DFT results

Formula & Symmetry & System & Method & Remark & Formation energy [eV/atom] \\
\hline
TaMoN$_2$ & Pmm2 & - & PET-MAD-S 1.6 (machine-learned potential) & - & -0.89 \\
MgScAu4Zn2 & R3m & R3m order with 75% unlike pairs & MACE-MPA-0 (machine-learned potential) & - & -0.49 \\
Hf3VFe8 & R3m & - & r²SCAN & doubtful & -0.18 \\
Au$_4$Si & I4/m & - & r²SCAN & - & 0.15 \\
K2ZnCoH6 & P-3m1 & - & MACE-MPA-0 (machine-learned potential) & - & -0.24 \\
ordered Cs$_{1.5}$Rb$_{0.25}$K$_{0.25}$HgP & Cm & - & LDA & doubtful: it includes the strain energy of another functional's geometry & -0.22 \\
MgCd$_2$S$_2$Se & I4mm & - & vdW-DF3-opt2 & doubtful: it includes the strain energy of another functional's geometry & -0.86 \\
MnRh$_2$Cd$_4$ & P4/mmm & - & MACE-MPA-0 (machine-learned potential) & - & 0.01 \\
Ta3NbC5 & Cm & - & r²SCAN & - & -0.25 \\
MgTi$_3$Ir$_2$NiIn$_2$ & Amm2 & - & mBEEF & doubtful: it includes the strain energy of another functional's geometry & -0.51 \\
Co$_4$PtCu$_4$ & I4/mmm & - & PBEsol & - & 0.08 \\
WCu$_6$Al$_5$ & Cmmm & - & r²SCAN & - & -0.08 \\
RbZn$_4$P$_3$ & R$\bar{3}$m & - & r²SCAN & - & -0.39 \\
CaLaAuCu & F$\bar{4}$3m & - & PET-OMAD-S (machine-learned potential) & - & -0.46 \\
Y3Rh2ZnIn3 & P-62m & - & r²SCAN & - & -0.74 \\
NaAuCl$_4$ & P2$_1$/c & - & PBEsol & - & -0.87 \\